WLa₂O₆ (P2₁/c) by r²SCAN+U => rigidity modulus 54 GPa, modulus of elasticity 143 GPa
Mo₈Pb₇KO₃₂ (I4̄) by DFT-r2SCAN => cell volume per atom 14.8 Å³/atom
TlNi15CrSi7O32 (Cm) by r²SCAN+U (remark: the magnetic order is undecided) => maximum local magnetic moment 2.35 μ_B, saturation magnetization 0.02 T, E(lowest non-FM order) − E(FM) -2 meV per magnetic atom
Sc₂Ca₂O₅ (P3̄m1) by r²SCAN+rVV10 => bulk modulus K 121 GPa
AlAgLiBS₄ (I4̄) by DFT-r2SCAN => density ρ 3.27 g/cm3, decomposition energy ΔE_d (compound minus competing phases) 19 meV per atom, atomization energy per atom 4.16 eV/atom
AlBeLuO₄ (Pnma) by DFT-PBEsol => bulk modulus K 191 GPa
Ir₁₂Y₃Si₈ (P6/mmm) by a learned potential, on a structure that the potential relaxed and DFT didn't => V_MLIP (MLIP-relaxed geometry, not DFT-relaxed) 16.56 Å³/atom, E_f (MLIP energy and geometry, not DFT-relaxed) -0.713 eV/atom, energy relative to competing phases from a machine-learning potential, on a geometry optimized with the potential but not with DFT 231 meV per atom
YGe₃ (P6₃/mcm) by DFT-r2SCAN => bulk modulus K 55 GPa
Ti2AgN (P4/nmm) by DFT-r2SCAN => density ρ 6.69 g/cm3, decomposition energy ΔE_d (compound minus competing phases) 84 meV per atom, atomization energy per atom 5.27 eV/atom, density of states at the Fermi level 0.46 per eV per atom
NiCoW₄B₄ (Pmmm) by DFT-r2SCAN => heat of formation -0.44 eV/atom
Al₆RbSi₂F₂₇ (P6₃/mmc) by DFT-HSE06 => calculated E_g 9.37 eV
Ir₄GeSb₃ (P2₁/m) by DFT-r2SCAN (remark: with spin-orbit coupling) => decomposition energy ΔE_d (compound minus competing phases) 103 meV per atom
NbNaS₆ (Cmcm) by DFT-r2SCAN => density ρ 2.71 g/cm3, decomposition energy ΔE_d (compound minus competing phases) 197 meV per atom, atomization energy per atom 3.73 eV/atom
(010)-oriented GaCo₃Ta₃Sb₂ surface (Imm2), slab: large by RPBE => E_ads(H) from RPBE -0.98 eV, E_ads(N) from RPBE -1.27 eV, RPBE adsorption energy difference E_ads(H) − E_ads(N) 0.29 eV
GaMgAsS (R3m) by DFT-HSE06 => calculated E_g 2.02 eV
TiBaO₃ (P6₃/mmc), ion: Cu, by: interstitial, directions: 1 by r²SCAN (on a learned potential's structures, which DFT didn't relax again where its forces were small, with any size correction from that potential's own relaxations) => lowest energy barrier for long-range migration of interstitial Cu 2.88 eV
ReZr₁₈Sc₁₇ (P312) by DFT-PBEsol => magnetization M 0.00 μ_B/atom
Ni₉La₁₅O₃₂ (P1) by r²SCAN+U => cell volume per atom 13.5 Å³/atom
La2TiO5 (Pnma) by DFT-HSE06 => calculated E_g 5.12 eV
PtNiGeSi (Pmn2₁) by DFT-r2SCAN => magnetization M 0.00 μ_B/atom
CaLa2Mg3Ag3As6 (P31m), neutral La vacancy, La-rich by DFT-r2SCAN => defect formation enthalpy ΔH_f 6.29 eV
BaSrLa6Sc4Mg4Ge8H6 (P4mm) by DFT-r2SCAN => heat of formation -0.77 eV/atom
Cs2Cd2AsTeCl (I4mm) by DFT-r2SCAN => magnetization M 0.00 μ_B/atom
(001)-oriented Ga₄La₃Ba surface (P2₁/m) by r²SCAN+rVV10 => workfunction 2.31 eV